DFT results

With GGA-PBEsol, we obtain for NbAsS (Immm) (uniaxially strained by +3% along [001]) a maximum first-shell bond length around sulfur of 2.645 Å and a mean lateral strain ε_lat of -0.969 %. With r²SCAN, we obtain for GaAlP2 (P3m1) a lowest zone-center optical phonon frequency (negative if imaginary) of 99.50 cm^-1, a direction-averaged lattice contribution to the thermal conductivity at 300 K of 57.21 W/mK, a κL perpendicular to c at 300 K of 61.86 W/mK, a phonon thermal conductivity along the c-axis at 300 K of 47.93 W/mK and an orientation-averaged phonon thermal conductivity at 300 K for isotopically pure material of 58.57 W/mK. Calculations on SrCu2O3 (Pmmn) with HSE yield a near-Fermi-level density of states (DOS, window half-width ≈ 0.4 eV) of 0.232 states/eV per atom. Calculations on Ti2PtAuIn2 (P-6m2) with GGA-PBEsol yield a (ρλ)_ab of 25.77 10⁻¹⁶ Ω m², a (ρλ)_c of 4.866 10⁻¹⁶ Ω m², a ν_VRH of 0.359, a longitudinal wave velocity of the polycrystalline aggregate of 4.246 km/s, an isotropic aggregate VS of 1.990 km/s and a θD^el of 257.0 K. With optB88-vdW, we obtain for HfMo3 (P4/mmm) a near-Fermi-level density of states (DOS, window half-width ≈ 0.2 eV) of 0.748 states/eV per atom and an average Fermi velocity of 6.079 10⁵ m/s. With r²SCAN, we obtain for SrAg2S2 (I4_1/amd) (uniaxially strained by +1% along [110]) a lowest zone-center optical phonon frequency (negative if imaginary) of 10.78 cm^-1. Calculations on Rb2MnCl5Br (I4mm) with HSE yield a net spin moment of 0.33 μB per atom. Calculations on PoAl2S4 (I4/m) with r²SCAN+D3(BJ) yield a one-third of the trace of the high-frequency dielectric tensor of 5.863, a n∞ (orientational average) of 2.421 and a refractive index difference ne − no of -0.453. Calculations on ScBi3Se6 (R3m) with PET-OMat-S+D3(BJ) (machine-learned potential) yield a C44 of 15.82 GPa and a ν_VRH of 0.291. With rVV10, we obtain for Si2Te (Cmcm) a calculated E_gap of 0.00 eV. Calculations on Ca3Tl3SeS2Cl3 (Cm) (uniaxially strained by -1% along [100]) with r²SCAN+rVV10 yield an E(ε) − E(0) of 0.387 meV atom⁻¹ and a longitudinal stress in uniaxial tension (+) or compression (−) of -0.439 GPa. With HSE, we obtain for Ta2CrIr (P4/mmm) (-3.6% biaxial strain in the (001) plane, other dimensions held) (remark: without LO-TO splitting) a maximum zone-center phonon frequency (no LO-TO splitting) of 321 cm^-1. Calculations on BaSrPdGa (R3m) (at 6 gigapascals) with vdW-DF2 yield a calculated E_gap of 0.00 eV. With PBEsol+DMFT, we obtain for TiHfS4 (P-6m2) a largest long-lived d-shell local moment in the paramagnetic state of 0.055 μ_B and a largest instantaneous d-shell magnetic moment of 1.437 μ_B. Calculations on SrAuAs (P63/mmc) with HSE yield an atomic volume of 24.7 Å³ per atom. Calculations on Li2CaCd2Te4 (C2/m) with GGA-PBEsol yield a heat of formation of -0.77 eV/atom. Calculations on AlBP2 (Pmc2_1) with M06-2X yield a calculated smallest direct gap of 3.560 eV. With DFT-LDA, we obtain for PbAg2SiSTe3 (Cm) a calculated smallest direct gap of 0.687 eV. With r²SCAN+D3(BJ), we obtain for Sr3CaN2Br2 (R-3m) an electron effective mass of 0.48 m₀. With r²SCANh, we obtain for CsBrF2 (C2/m) a calculated E_gap of 4.68 eV. Calculations on Fe2Co3Ge (P-3m1) with HSE yield a calculated E_gap of 0.00 eV. Calculations on RbNa2P (Pmmn) with GGA-PBEsol yield an atomic volume of 29.3 Å³ per atom. Calculations on Sn2Y2Cu2As3P (Cm) with PET-MAD-S 1.6 (machine-learned potential) yield a Hill-averaged shear modulus GH of 32.39 GPa, a Young's modulus E in the Hill approximation of 83.96 GPa, a ν_VRH of 0.296, a longitudinal wave velocity of the polycrystalline aggregate of 4.387 km/s, an isotropic aggregate VS of 2.362 km/s and a θD^el of 276.8 K. Calculations on YLuVAsO8 (I-4m2) with LDA+U yield an atomic volume of 12.6 Å³ per atom.